In2TeSe2 (C2/m) / r2SCAN+rVV10 / electron mass (along b): 0.14 m_e / electron mass (at 19° from the normal to the bc plane): 0.26 m_e / electron mass (at 19° from c): 0.28 m_e
FHgNaO4S (C2/c, #15) / r²SCAN / electron mass (at 9° from the normal to the ab plane): 0.58 m_e / electron mass (along b): 0.69 m_e / electron mass (at 9° from a): 0.85 m_e
CoNaO8S2 (C2/m, #12) / r2SCAN+U / electron mass (along a): 2.6 m_e / electron mass (along b): 5.1 m_e
F5Na2Pd (C2/m, #12) / r²SCAN / electron mass (along b): 0.29 m_e / electron mass (at 6° from c): 36 m_e
K3O3Ru (Cmcm, #63) / r²SCAN / electron mass (along c): 13 m_e / electron mass (along a): 28 m_e
CuPt-ordered In0.5Ga0.5P (R3m, #160) / r²SCAN / electron mass (in the ab plane): 0.11 m_e / electron mass (along c): 0.19 m_e; vs experimental value: In0.5Ga0.5P (partially ordered, R3m): electron mass 0.08 m_e (film, from linear shift of interface free-electron to acceptor line in GaAs/In0.5Ga0.5P heterostructure, magneto-photoluminescence)
InBO2 (P41) / r²SCAN / electron mass (in the ab plane): 2.1 m_e / electron mass (along c): 0.47 m_e
La2O5Sr2 (Cmce, #64) / r²SCAN / electron mass (along c): 0.84 m_e / electron mass (along b): 1.2 m_e / electron mass (along a): 5.2 m_e
CrF5Fe (P-1, #2) / r2SCAN+U / electron mass (along [101]): 0.62 m_e / electron mass (at 11° from [110]): 4.4 m_e / electron mass (at 10° from [1−1−1]): 6.1 m_e
ordered Rb0.4Na0.6Br (C2/m, #12) / r2SCAN+rVV10 / electron mass (along b): 0.36 m_e / electron mass (along a): 0.37 m_e / electron mass (normal to the ab plane): 0.38 m_e
HfMo6O24Tl8 (C2/m, #12) / r²SCAN / electron mass (at 15° from the normal to the bc plane): 3.8 m_e / electron mass (along b): 4.4 m_e / electron mass (at 15° from c): 8.6 m_e
Tl2CeCu2S4 (C2/m) / r²SCAN / electron mass (along b): 8.0 m_e
AlS2Tl (C2/c, #15) / r2SCAN+rVV10 / electron mass (at 13° from the normal to the ab plane): 0.43 m_e / electron mass (across that direction): 0.45 m_e
K2LiCu3F12 (C2) / r²SCAN / electron mass (at 17° from the normal to the ab plane): 6.5 m_e / electron mass (along b): 23 m_e
P6PdSr (C2/m, #12) / r²SCAN / electron mass (at 13° from the normal to the bc plane): 0.12 m_e / electron mass (along b): 0.35 m_e / electron mass (at 13° from c): 0.59 m_e
MgNiCo5O12 (P1) / r2SCAN+U+rVV10 / electron mass (at 20° from b): 8.4 m_e / electron mass (at 11° from [1−10]): 16 m_e